| compound | space group | functional | abs. cross section per particle volume (small sphere in water, 400–700 nm) [μm²/μm³] | abs. cross section per particle volume (small sphere in water, 700–1350 nm) [μm²/μm³] |
|---|---|---|---|---|
| trigonal AlTaZrC | P3̄m1, #164 | DFT (r2SCAN) | 13 | 5.9 |